First-principles data

| formula | system | method | remark | result |
|---|---|---|---|---|
| zirconium at the Σ9 (114)[11̄0] symmetric tilt grain boundary in fcc copper | Cu-site substitution at the loosest site, GB area per solute 1.08 nm² | r2SCAN | this method missed its lab check | segregation energy from a substitutional site in bulk Cu (negative if bound) -0.95 eV |
| Y at the coincidence interface of Cu(111) with Ta-terminated trigonal Ta2N(0001) | one solute atom per 0.72 nm², matched at 13:9 surface cells, rotated by 13.9°, Ta2N strained by -1.2% and -1.2% | r2SCAN | not checked against measurements; an idealized interface, with no sites tried inside the Ta2N | segregation energy from a substitutional site in bulk Cu (negative if bound) (most stable site) -0.29 eV |
| Te at the coincidence interface of Cu(111) with Ru(0001) | substituting on the most open Cu site, one solute atom per 0.72 nm², matched at 13:12 surface cells, rotated by 16.1°, Ru strained by -2.7% and -2.7% | r2SCAN | not checked against measurements; an idealized interface, with no sites tried inside the Ru | segregation energy from a substitutional site in bulk Cu (negative if bound) -0.43 eV |
| Na at the coincidence interface of Cu(111) with β-Si3N4(0001) | substituting on the most open Cu site, one solute atom per 0.50 nm², matched at 9:1 surface cells, rotated by 0°, Si3N4 strained by -0.3% and -0.3% | r2SCAN | not checked against measurements; an idealized interface, with no sites tried inside the Si3N4; the solute relaxes over 1 Å off that site | segregation energy from a substitutional site in bulk Cu (negative if bound) -1.28 eV |